Computed values

(CH3)3CNH2 adsorbed on Ru(0001) precovered with 2.9 PF3 per nm², 1.02 nm² cell; rev-vdW-DF2; minimum adsorbate–surface N–Ru distance 2.24 angstrom; largest C-C bond length inside the adsorbate 1.54 angstrom; carbon–nitrogen bond length in the adsorbate 1.51 angstrom
adsorbed niobium cluster of 2 atoms on single-layer MoSe2, lowest form found, unreacted with the surface; r2SCAN+rVV10 (remark: this method missed its lab check; rests on an intact structure that is metastable against reacting with the surface); −E_form per atom of the adsorbed cluster, relative to isolated adatoms (positive = stable) 0.72 eV; detachment energy of one atom to an isolated adatom 1.45 eV; ΔE per atom relative to bulk metal 3.86 eV; Eb = (E_slab + n E_atom − E_cluster/slab)/n 2.90 eV
cubic ordered AlSb0.125As0.875 (#216), I at the As position, an ordered alloy, on the 4b site with 4 Al neighbours at a mean 2.48 Å; r2SCAN with HSE06 band edges (remark: a further charge may be stable); highest stable charge state 2 e; q_min (lowest stable charge state) 0.00 e
Fe_6 cluster adsorbed on the α-cristobalite SiO2(101) surface at a coverage of 4.9 single silanols/nm², lowest form found, unreacted with the surface; r2SCAN+rVV10 (remark: this method missed its lab check; may include a change of the surface itself; rests on an intact structure that is metastable against reacting with the surface); −E_form per atom of the adsorbed cluster, relative to isolated adatoms (positive = stable) 1.86 eV; detachment energy of one atom to an isolated adatom 2.85 eV; ΔE per atom relative to bulk metal 2.22 eV; Eb = (E_slab + n E_atom − E_cluster/slab)/n 2.67 eV; dissociation energy into adsorbed 4-atom and 2-atom clusters 4.35 eV; dissociation energy into adsorbed 3-atom and 3-atom clusters 4.70 eV
Al(C2H5)2I* → Al(C2H5)2* + I* step on Al-terminated D0₂₃-ZrAl3(110); optB88-vdW//rev-vdW-DF2 (remark: the same calculation in rev-vdW-DF2 missed its lab check; no saddle, as the path falls straight to the products; a reactant or product has no intact minimum; further bonds break past the saddle); top of the proposed energy profile, with the gas-phase reactant as the zero of energy -1.70 eV
Pca2₁ Hf0.5Zr0.5O2 with 3.12% Al on cation sites and 1.56% H on anion sites, stress-free, one quasi-random Zr16Hf15AlO63H cell, lowest unconstrained path found for polarization reversal in 32 formula units; HSE06 on r2SCAN+rVV10 geometries; calculated Eg (at the transition state) 5.89 eV
gas-phase protolysis Ti(N(CH3)2)2Cl2 + HI → Ti(N(CH3)2)2ClI + HCl; transition-state theory with Eckart tunneling on ωB97M-V//ωB97X-D3(BJ) (remark: this method missed its lab check on rates); decadic logarithm of the fraction of reactive collisions in the infinite-pressure limit at 100 °C -11.4; decadic logarithm of the fraction of reactive collisions in the infinite-pressure limit at 200 °C -9.9; decadic logarithm of the fraction of reactive collisions in the infinite-pressure limit at 300 °C -9.0; decadic logarithm of the fraction of reactive collisions in the infinite-pressure limit at 400 °C -8.3
solid Fe(C20H28) (C20H28 has SMILES CC(C)(C)C([c-]1cccc1)C([c-]1cccc1)C(C)(C)C), molecular crystal, space group Pbca, 8 formula units per primitive cell; r2SCAN-D4//rev-vdW-DF2 (remark: the same calculation in rev-vdW-DF2 missed its lab check on differences between like compounds); static-lattice sublimation energy 109.2 kJ/mol; latent heat of sublimation at 298 K, estimated by subtracting 2RT from the static energy 104.3 kJ/mol; D4 dispersion correction to the static sublimation energy 75.0 kJ/mol
bare Ge(100), with buckled dimers (p(2×2)), Cl atom (in Cl3Zr; bonded to Zr; one of 2 alike) of the adsorbed product of the step ZrCl4 → ZrCl3* + Cl*, coverage 0.78 per nm²; r2SCAN on r2SCAN+rVV10 geometries (remark: the product may have lower forms); Cl Bader charge (ground state) -0.59 e; final-state Bader charge of Cl, including the core-hole charge 0.08 e; core-hole-induced increase in the adsorbate's Bader electron count (overestimates CT) 0.48; range (max − min) of Cl 2p3/2 shifts over like atoms in the initial-state approximation 0.34 eV
diffusion of the interstitial H in bulk CoSi2; RPBE (remark: the same calculation in r2SCAN missed its lab check); diffusion barrier 0.21 eV
(110) rs-MgO/rs-ZnO SL, 2 and 1 cation planes in turn, stress-free, space group Immm, pseudocubic axes a ≤ b, single domain at 0 K and fixed strain; r2SCAN+rVV10 with PBEsol's Born charges and ε∞ (remark: not checked against measurements; r2SCAN+rVV10 misses the rise in permittivity seen in real (Be,Mg)O films); average static dielectric constant 12.6; static εr normal to the layers 12.2; static dielectric constant along a 12.7; zero-frequency dielectric constant for E ∥ b 12.7; static dielectric constant along c 12.4
ordered Hf0.5Zr0.5O2 (#7), oxygen divacancy, on the O site with 2 Hf + 1 Zr neighbours at a mean 2.11 Å and the O site with 2 Hf + 2 Zr neighbours at a mean 2.19 Å, net spin 1 μB at charge -1 and 0 μB at charge -2, in a metastable form at charge -1; HSE06 (remark: one charge is never the lowest (negative U); the host also self-traps holes; such values missed their lab check); emission bandwidth at 0 K for hole capture by a center of charge -2 0.39 eV
romarchite (tin(II) oxide), defect pair of F at the O position and H in an interstitial position, charge 0, atom: Sn with 1 H at 1.93 Å and 3 O at 2.23 to 2.26 Å, 1.9 Å from the defect; r2SCAN ΔSCF (remark: such values missed their lab check, which had only other elements); Sn 3d BE shift vs. pristine crystal -0.29 eV; initial-state contribution to the Sn 3d core-level shift relative to the perfect crystal -0.05 eV; final-state relaxation contribution to the Sn 3d BE shift from the perfect-lattice value -0.24 eV
reaction NiCp(NO)* → Ni(NO)* + (Cp)* on Si-terminated NiSi2(111) precovered with 7.8 Cl per nm², 1.15 nm² cell; r2SCAN+rVV10//rev-vdW-DF2 (remark: the same calculation in rev-vdW-DF2 missed its lab check on clean surfaces' barriers; an adsorbed state may be short-lived; the surface itself rearranges; the layer rearranges into a higher form than its reference, and a lower one may exist; only an estimate, as no saddle converged); forward activation barrier from the adsorbed reactant 1.20 eV
aminated monoclinic HfO2(001), with 3.8 bridging NH2 and 3.8 bridging OH per nm², C atom (in C4F5; bonded to 2 C and F) of reacted hexafluorobutadiene (split into C4F5 (on O) and F (on Hf)), coverage 0.95 per nm²; r2SCAN ΔSCF on r2SCAN+rVV10 geometries (remark: its lab check passed, but had no case like this; the surface is metastable, as it has a lower form; other products may be lower); C 1s core-level binding energy (CLBE, from the surface's pre-adsorption vacuum level, aligned to one measured peak) 291.83 eV
wurtzite InN (P63mc), Si on In's site, charge +1, no free-carrier scattering, 1e20 defects/cm³; HSE06 (partly with r2SCAN force constants) + T-matrix and Boltzmann transport (remark: the same calculation in r2SCAN missed its lab check on dopants that give free carriers); average phonon-defect scattering rate at 0.5 THz due to the mass difference only 0.010 ns⁻¹; average phonon-defect scattering rate at 1 THz due to the mass difference only 0.15 ns⁻¹; average phonon-defect scattering rate at 1.5 THz due to the mass difference only 0.71 ns⁻¹; average phonon-defect scattering rate at 2 THz due to the mass difference only 2.1 ns⁻¹; average phonon-defect scattering rate at 3 THz due to the mass difference only 16 ns⁻¹; average phonon-defect scattering rate at 4 THz due to the mass difference only 43 ns⁻¹
Si(111), with one F on each top Si atom, after adsorbing 1.7 F per nm², reaction HF(g) → F(surface) + 1/2 H2(g), 1.15 nm² cell; rev-vdW-DF2//r2SCAN+rVV10 (remark: r2SCAN+rVV10 missed its lab check on metals; a rebuilt layer, which a real surface needn't reach); average ΔE of reaction over the coverage range from zero to the present coverage -0.50 eV
amorphous In-Ga oxide (In:Ga = 1:1), O atom (bonded to 2 In and 1 Ga; 3.92 Å from the defect) at an O vacancy (charge +2; the missing O was bonded to 1 In and 2 Ga; nearest metals Ga at 1.9 Å, Ga at 2.1 Å, In at 2.4 Å, In at 3.4 Å and In at 3.6 Å); r2SCAN (remark: such values missed their lab check; a learned potential made the glass); C_Q(¹⁷O) 5.68 MHz; EFG tensor asymmetry 0.46
amorphous SiBCN with 8% H (modelled as Si28B24N54C8H10), reaction Si-C + CH3OH → Si-OCH3 + H-C of one molecule with one Si-C bond, lowest found in a search over such bonds; r2SCAN on r2SCAN+rVV10 geometries (remark: barely checked against measurements; the glass is a bond-switching model; this glass's gap and easiest reactions may be those of defects; probably about 0.2 eV too low, to judge by coupled cluster on molecules; the molecule may have easier ways to react; the attacked bond doesn't fully break); barrier height ΔE‡ relative to the infinitely separated molecule and glass 0.36 eV
Si3N4 (P63/m), cleavage on the (11-21) plane, β-Si3N4-type structure, a corrugated cut whose sides interlock by 0.52 Å, with Si outermost on both sides; PBEsol on rescaled r2SCAN geometries (remark: not checked against measurements; a lower structure may be missing; may depend on the slab's thickness); work of cleavage into two relaxed (1×1) surfaces 5.48 J/m2
zinc-blende Si0.5Ge0.5, S at the Si position, an ordered alloy, charge +1, spin 1/2, about Td symmetry, nucleus: Si with 4 Ge at 2.39 to 2.41 Å, 2.39 Å from the atom with the most spin, mean of 12 alike; DD-PBE0 on HSE06 geometries (remark: the isotropic part lacks core polarization); A_iso(²⁹Si) 3.12 MHz; A_dip(²⁹Si) (A∥ = A_iso + 2A_dip) 0.19 MHz
4H-SiC (P63mc), B on C's site next to O on C's site, 4H polytype, charge 0, Cs symmetry, atom: the defect's B, with 4 Si as neighbours; r2SCAN; highest local vibrational mode (LVM) frequency with only this atom allowed to move 843 cm-1; Einstein-oscillator wavenumber ν̃_E for one atom vibrating along its second-stiffest axis in an otherwise rigid lattice 817 cm-1; Einstein-oscillator wavenumber ν̃_E for one atom vibrating along its axis of smallest force constant in an otherwise rigid lattice 734 cm-1
fluorinated monoclinic ZrO2(-111), with 18.0 F per nm², recoil ejection of F from the surface, kick along the outward normal to the F atom, which has 2 F-Zr bonds to the surface and lies 0.86 Å below the highest atom, 1.33 nm² cell at 0 K; r2SCAN molecular dynamics (remark: not checked against measurements); estimated asymptotic outward kinetic energy of F for an initial recoil energy of 8.146 eV 0.46 eV; estimated asymptotic outward kinetic energy of F for an initial recoil energy of 9.932 eV 2.33 eV
molybdenum (211) surface, bare before adsorption, with 1.0 × 10¹⁴ N atoms/cm² adsorbed, reaction 1/2 N2(g) → N(surface), 0.97 nm² cell; r2SCAN+rVV10 (remark: this method missed its lab check; r2SCAN+rVV10's magnetism here may be an artefact); average ΔE of reaction over the coverage range from zero to the present coverage -1.54 eV